DFT results

According to r2SCAN ΔSCF on r2SCAN+rVV10 geometries, a C atom (in C6H19HfInN3O2; bonded to 3 H and N; 4.9 Å above the adsorbate-free surface's top heavy atom; one of 5 alike) of the adsorbed product of the step In-O-H* + Hf(NMe2)4 → In-O-Hf(NMe2)3* + HNMe2 (earlier: InMe3 binds at O-H and loses Me as CH4, then H2O replaces the grafted group's Me with OH, releasing CH4 (twice)) on hydroxylated α-cristobalite SiO2(101) (single silanols, 4.9 OH/nm²) (adsorption density 0.61 nm⁻²) (remark: its lab check passed, but had no case like this; the product may have lower forms) has a C 1s BE (vs. E_vac of the adsorbate-free surface, one-point calibration to experiment) of 291.83 eV.
According to r2SCAN ΔSCF on r2SCAN+rVV10 geometries, a C atom (in C2F3O2; bonded to 3 F and C) of reacted CF3COOH (split into C2F3O2 (on Mo) and H (on Mo)) on Mo(110), with half a layer of O in threefold hollows (2×1) (coverage 0.89 per nm²) (remark: its lab check passed, but had no case like this; other products may be lower) has a C 1s binding energy (referenced to the Fermi level, calibrated to one measured line) of 291.97 eV.
At the PBEsol ΔSCF on r2SCAN+rVV10 geometries level, a C atom (bonded to 2 H and 2 C; one of 2 alike) of intact adsorbed BuOH on bare Ru(0001) slab (adsorption density 0.99 nm⁻²) (remark: its lab check passed, but had no case like this) shows a C 1s binding energy (referenced to the Fermi level, calibrated to one measured line) of 284.52 eV.
According to HSE06 ΔSCF on r2SCAN+rVV10 geometries, a C atom (in C2F3O2; bonded to 2 O and C) of the adsorbed product of the step OH* + CF3COOH → O2CCF3* + H2O on hydroxylated α-Al2O3(0001) slab carrying 15.3 bridging OH groups per square nanometer of surface (adsorption density 0.73 nm⁻²) (remark: its lab check passed, but had no case like this; the product may have lower forms; less sure, as electrons probably drifted into a level that the hole pulls down) has a C 1s BE (vs. E_vac of the adsorbate-free surface, one-point calibration to experiment) of 293.68 eV.
According to HSE06 ΔSCF on r2SCAN+rVV10 geometries, a C atom (in C13H17Hf; bonded to 3 H and Hf) of the adsorbed product of the step O-H* + Hf(MeCp)2Me(OMe) → O-Hf(MeCp)2Me* + MeOH on hydroxylated monoclinic HfO2(-111), with 2.3 terminal OH and 2.3 bridging OH per nm² (coverage 0.76 per nm²) (remark: its lab check passed, but had no case like this; the product may have lower forms) has a C 1s BE (vs. E_vac of the adsorbate-free surface, one-point calibration to experiment) of 288.11 eV.
According to r2SCAN ΔSCF on r2SCAN+rVV10 geometries, a C atom (in CH3; bonded to 3 H, and to Si of the surface) of reacted AlMeCl2 (split into AlCl2 (on Si) and CH3 (on Si)) on bare Si(100), with buckled dimers (p(2×2)) (coverage 0.85 per nm²) (remark: its lab check passed, but had no case like this; other products may be lower) has a C 1s BE (vs. E_vac of the adsorbate-free surface, one-point calibration to experiment) of 288.85 eV.
According to r2SCAN ΔSCF on r2SCAN+rVV10 geometries, a C atom (bonded to H, N and C, and to Ir of the surface; one of 2 alike) of intact adsorbed pyridine on bare Ir(111) slab (adsorption density 0.98 nm⁻²) (remark: its lab check passed, but had no case like this) has a C 1s binding energy (referenced to the Fermi level, calibrated to one measured line) of 284.85 eV.